Calculations on NiRh3Se8 (space group C2/m, monoclinic) with r2SCAN+rVV10 yield a mean imaginary part of the interband dielectric function from 800 to 2500 nm of 32.
Calculations on MoRh2Pt6 (space group P4_2/mnm, tetragonal) with DFT (r2SCAN) yield a mean imaginary part of the interband dielectric function from 800 to 2500 nm of 86.
With r2SCAN+rVV10, we obtain for CoPt2Te6 (space group C2/m, monoclinic) a mean imaginary part of the interband dielectric function from 800 to 2500 nm of 17.
Calculations on Lu2Pt (space group Pnma) with DFT (r2SCAN) yield a mean imaginary part of the interband dielectric function from 800 to 2500 nm of 30.
With DFT (r2SCAN), we obtain for CaAuZnGe2 (space group I-4m2) a mean imaginary part of the interband dielectric function from 800 to 2500 nm of 16.
Calculations on GeTaSe4 (space group C2/m) with r2SCAN+rVV10 yield a mean imaginary part of the interband dielectric function from 800 to 2500 nm of 14.
With DFT (r2SCAN), we obtain for Ba2Pt6GeAs (space group R-3m) a mean imaginary part of the interband dielectric function from 800 to 2500 nm of 26.
With DFT (r2SCAN), we obtain for SrCuGe (space group Imm2) a mean imaginary part of the interband dielectric function from 800 to 2500 nm of 13.
With DFT (r2SCAN), we obtain for ordered Mg0.5Zn0.5Pd (space group P4/mmm, tetragonal) a mean imaginary part of the interband dielectric function from 800 to 2500 nm of 18.
Calculations on Ba5Ge2Si (space group I4/mcm) with DFT (r2SCAN) yield a mean imaginary part of the interband dielectric function from 800 to 2500 nm of 12.
Calculations on Zr4GaSb (space group P4/mcc, tetragonal) with DFT (r2SCAN) yield a mean imaginary part of the interband dielectric function from 800 to 2500 nm of 33.
Calculations on Th2Cu4GaSi3 (space group P-4m2, tetragonal) with DFT (r2SCAN) yield a mean imaginary part of the interband dielectric function from 800 to 2500 nm of 30.
Calculations on Ca2NiCoN2 (space group P42/mnm) with DFT (r2SCAN) yield a mean imaginary part of the interband dielectric function from 800 to 2500 nm of 11.
Calculations on LaFeSiN (space group P4/nmm, tetragonal) with DFT (r2SCAN) yield a mean imaginary part of the interband dielectric function from 800 to 2500 nm of 12.
With DFT (r2SCAN), we obtain for Ba2Pd5P4 (space group Fmmm, orthorhombic) a mean imaginary part of the interband dielectric function from 800 to 2500 nm of 25.
Calculations on ZrMn2Ni9 (space group P4/mmm, tetragonal) with DFT (r2SCAN) yield a mean imaginary part of the interband dielectric function from 800 to 2500 nm of 42.